## reaction Ru(dmpd)* → Ru(CH3C(CH)CHC(CH2)CH3)* + H* on Ru(10-15), dmpd: 2,4-dimethylpentadienyl
harmonic transition-state theory on rev-vdW-DF2 results
remark: this method missed its lab check on barriers
log10 of the forward rate coefficient in s⁻¹ at 200 °C: 5.2
log10 of the forward rate coefficient in s⁻¹ at 300 °C: 6.6
log10 of the forward rate coefficient in s⁻¹ at 400 °C: 7.6
log10 of the reverse rate constant in s⁻¹ at 300 °C, per site at unit coverages: 1.5

## the reaction C2* → 2 C* on Mo(111)
harmonic transition-state theory on optB88-vdW//rev-vdW-DF2 results
remark: the same calculation in rev-vdW-DF2 missed its lab check on barriers
log10 of the forward rate coefficient in s⁻¹ at 200 °C: -7.6
log10 of the forward rate coefficient in s⁻¹ at 300 °C: -4.0
log10 of the forward rate coefficient in s⁻¹ at 400 °C: -1.5
log10 of the reverse rate constant in s⁻¹ at 300 °C, per site at unit coverages: 2.4

## NH₃* + Cl* -> NH₂* + HCl* on Ir (111)
harmonic transition-state theory on rev-vdW-DF2 results
remark: this method missed its lab check on barriers
lg(k_f/s⁻¹) at 200 °C, site-normalised, unit coverages: -5.9
lg(k_f/s⁻¹) at 300 °C, site-normalised, unit coverages: -2.7
lg(k_f/s⁻¹) at 400 °C, site-normalised, unit coverages: -0.5
log10 of the reverse rate constant in s⁻¹ at 300 °C, per site at unit coverages: 8.5

## reaction TiBr* → Ti* + Br* on Si-terminated C54-TiSi₂(111)
harmonic transition-state theory on rev-vdW-DF2 results
remark: this method missed its lab check on barriers
log10 of the forward rate coefficient in s⁻¹ at 200 °C: 1.9
log10 of the forward rate coefficient in s⁻¹ at 300 °C: 3.7
log10 of the forward rate coefficient in s⁻¹ at 400 °C: 4.9
log10 of the reverse rate constant in s⁻¹ at 300 °C, per site at unit coverages: 12.8

## surface reaction SiClF₃(a) → SiClF₂(a) + F(a) on the Si termination of hexagonal MoSi₂(10-11)
harmonic transition-state theory on rev-vdW-DF2 results
remark: this method missed its lab check on barriers
log10 of the forward rate coefficient in s⁻¹ at 200 °C: 2.4
log10 of the forward rate coefficient in s⁻¹ at 300 °C: 4.1
log10 of the forward rate coefficient in s⁻¹ at 400 °C: 5.2
log10 of the reverse rate constant in s⁻¹ at 300 °C, per site at unit coverages: 1.6
reactive sticking coefficient at 300 °C (log10): -9.5

## the reaction Rh(cyclo[CCHCHCHCH])(C2H4)2* → Rh(C2H4)2* + cyclo[CCHCHCHCH]* on Rh(211)
harmonic transition-state theory on optB88-vdW//rev-vdW-DF2 results
remark: the same calculation in rev-vdW-DF2 missed its lab check on barriers; no saddle, and the path may rise further
log10 of the forward rate coefficient in s⁻¹ at 200 °C: 6.3
log10 of the forward rate coefficient in s⁻¹ at 300 °C: 7.7
log10 of the forward rate coefficient in s⁻¹ at 400 °C: 8.6

## the reaction Cu(hfac)2* → Cu(hfac)* + hfac* on Al-terminated θ-CuAl2(001) precovered with 1.1 hfac per nm², 1.83 nm² cell, hfac: hexafluoroacetylacetonate
harmonic transition-state theory on r2SCAN+rVV10//rev-vdW-DF2 results
remark: the same calculation in rev-vdW-DF2 missed its lab check on clean surfaces' barriers; the surface itself rearranges; the layer rearranges into a higher form than its reference, and a lower one may exist; only an estimate, as no saddle converged; may be too fast, as any rise to the separated fragments isn't counted
log10 of the forward rate coefficient in s⁻¹ at 200 °C: 11.6
log10 of the forward rate coefficient in s⁻¹ at 300 °C: 11.8
log10 of the forward rate coefficient in s⁻¹ at 400 °C: 11.8